r²SCAN+rVV10 predicts that C11H14Ag2I3NS2 (P-1, no. 2) has a 4d orbital population per Ag atom (occupied states) of 9.9, a band center ε_4d − E_VBM of occupied Ag states of -2.87 eV, a 2p orbital population per C atom (occupied states) of 2.8, a band center ε_2p − E_VBM of occupied C states of -5.67 eV, a 2p orbital population per N atom (occupied states) of 2.6 and a band center ε_2p − E_VBM of occupied N states of -6.46 eV.
r²SCAN+rVV10 gives Sr2ZnBiSb (Cmc21) a stiffness coefficient c44 of 16.4 GPa, a stiffness coefficient c55 of 29.1 GPa and a stiffness coefficient c66 of 34.2 GPa.
r²SCAN+rVV10 shifted to the HSE06 gap gives Mg2P2Se6 (C2/m, no. 12) an optical absorption edge at 1 μm⁻¹ (direct transitions only) of 3.45 eV, a computed offset of the absorption onset above the band gap of 0.56 eV, an optical absorption edge at 10 μm⁻¹ (direct transitions only) of 3.74 eV, an α at 589 nm (direct transitions only) of 0.00 per μm and an ideal solar cell efficiency η (thickness L = 0.5 μm, direct absorption) of 1.7 %.
r²SCAN gives Ir8Y3B6 (Fmmm, no. 69) a ΔH_f of -0.81 eV per atom.
r²SCAN predicts that Sn3Tb5Li (P6_3/mcm, no. 193) has a ΔH_f of -0.69 eV per atom.
r²SCAN gives OsBa2RbO5 (Immm, no. 71) an electron effective mass for density of states calculations of 9.8 m₀, a N_c at 300 K of 7.6e+20 per cm³, an energy offset of the next same-spin conduction band of 0.07 eV, an effective mass of a hole (m*_h) of 11 m₀, a density-of-states mass m_d* for holes of 15 m₀ and a N_V (300 K) of 1.4e+21 per cm³.
r²SCAN gives ZrPbO3 (P2_1/c, no. 14) a computed smallest valence-to-conduction band separation at the same k-point of 3.48 eV and a computed E_gap with SO coupling of 3.19 eV.
r²SCAN gives OsBiRbO6 (P312, no. 149) a m_e* of 2.90 m₀.
r²SCAN+U predicts that Ti10O13 (C2/m, no. 12) has an average Bader charge of Ti of 1.84 e and an average Bader charge of O of -1.41 e.
r²SCAN+rVV10 gives InKSb (C2/m, no. 12) a ΔH_f of -0.49 eV per atom.
r²SCAN gives Zn5Ir3 (I4/mmm, no. 139) an absorptive part of the interband relative permittivity at 0.5 eV of 45, an absorptive part of the interband relative permittivity at 0.75 eV of 44, an absorptive part of the interband relative permittivity at 1 eV of 27, an absorptive part of the interband relative permittivity at 1.25 eV of 24, an absorptive part of the interband relative permittivity at 1.5 eV of 26 and an absorptive part of the interband relative permittivity at 2 eV of 18.
r²SCAN predicts that ZrCrPd14 (P4/mmm) has a ΔH_f of -0.27 eV per atom.